Computed values

DD-r²SCANH with spin-orbit coupling run on InGa5N6 [P3m1] finished: excess of the least direct gap over the band gap by DD-r2SCANH = 0.00 eV
r²SCAN+D4 run on ClFO₂W [No. 9] finished: volume = 17.5 Å³ per atom
r²SCAN+rVV10 run on AgInS₅Zn₃ [No. 1] finished: formation energy = -0.80 eV per atom
HSE06 run on CdF₂O₆S₂ [No. 148] finished: theoretical least direct gap = 7.36 eV
r2SCAN run on N₅Sc₃Zr₂ [No. 71] finished: formation energy = -2.12 eV per atom
r²SCAN, from the Fermi surface run on Al₂Sc [No. 65] finished: mean plasma frequency = 4.17 eV
RPBE run on Co₂Ge₂Nd(0 0 1) surface [No. 139] finished: adsorption energy of O by RPBE = -0.98 eV, adsorption energy of CO by RPBE = -0.97 eV, adsorption energy of O less that of CO by RPBE = 0.00 eV
r²SCAN+rVV10, with faces that a learned potential relaxed and DFT didn't run on MgO₈Si₂Sr₃ [No. 15] finished: formation energy of a 5 nm particle, from slabs that a learned potential relaxed and DFT didn't = -3.195 eV per atom
r2SCAN run on Co₄GaMn₃ [No. 166] finished: magnetic moment = 0.00 μB per atom
r²SCAN+rVV10 run on AsIn₂S [No. 123] finished: energy of the cheapest swap of two unlike atoms = 2.15 eV
the study of adsorption in HSE06+D4 (starting from r²SCAN+rVV10's structures) run on BiGeTe₃(0001) surface [No. 162] finished: adsorption energy of CO by HSE06+D4 = -0.10 eV
r2SCAN run on O₈Sb₂Sr₃(11-23) surface [No. 166] finished: ionization energy = 6.17 eV
HSE06 run on AlInSe₂ [No. 140] finished: theoretical least direct gap = 0.43 eV, theoretical band gap with spin-orbit coupling = 0.18 eV
the study of adsorption in HSE06+D4 (starting from r²SCAN's structures) run on GePd₇(1 1 1) surface [No. 225] finished: adsorption energy of S by HSE06+D4 = -1.85 eV
DD-RSH-CAM with spin-orbit coupling run on O₅SrZn₄ [No. 186] finished: theoretical band gap = 3.72 eV
r2SCAN run on Ni2Zn3Ge [Fd-3m] finished: formation energy = -0.21 eV per atom
r2SCAN run on CaLaAlO4 [Cmcm] finished: density = 5.30 g/cm³, energy above competing phases = 35 meV/atom, cohesive energy = 6.46 eV/atom
DD-r²SCANH with spin-orbit coupling run on MgCdSeS [P3m1] finished: excess of the least direct gap over the band gap by DD-r2SCANH = 0.00 eV
HSE06 run on Na₂O₂Sr [No. 164] finished: theoretical band gap = 4.34 eV
r²SCANh run on Bi3Ta12SbO36 [Cm] finished: theoretical band gap = 4.05 eV
r²SCAN+U run on 2H-BaCoO₃ finished: density = 6.13 g/cm³, energy above competing phases = -28 meV/atom; vs experiment: density 6.1 g/cm³ (BaNiO3 type)
r2SCAN run on PdTlY [No. 189] finished: formation energy = -0.73 eV per atom
r²SCAN+U run on double perovskite CaMnO₆Ti₂ [No. 105] finished: magnetic moment = 0.00 μB per atom
r²SCAN+rVV10 run on TiBi4 [P4/mcc] finished: volume = 29.2 Å³ per atom
the study of a defect (r²SCAN, against HSE06's band edges, with one trapped carrier's self-interaction removed) run on K2NiF4-type Ca₂O₄Si [No. 139], sodium interstitial defect (Naᵢ) finished: defect's formation energy in mid-gap, under the growth that favours it = 2.98 eV, interstitial's formation energy in mid-gap, from its element = 2.89 eV
r2SCAN run on C₄HfNb₃ [No. 65] finished: shear modulus = 211 GPa, Young's modulus = 512 GPa
r²SCAN+rVV10 run on LuPt2Cu3 [R3m] finished: density = 14.30 g/cm³, energy above competing phases = 39 meV/atom, cohesive energy = 5.45 eV/atom, states at Fermi level = 0.30 per eV per atom
r2SCAN run on C₂NY₆ [No. 12] finished: shear modulus = 31 GPa, Young's modulus = 82 GPa
G0W0 with spin-orbit coupling run on LiGaSe2 [Pna21] finished: theoretical band gap = 3.67 eV; vs experiment: band gap 3.65 eV (single crystal, 298 K)
r2SCAN run on NaSe₈Zr₄ [No. 166] finished: magnetic moment = 0.00 μB per atom
HSE06 run on BeO₂Zn [No. 33] finished: magnetic moment = 0.00 μB per atom
r2SCAN run on Ge₄Hf₄Ni(1 1 2) surface [No. 12], no spin finished: work function = 4.31 eV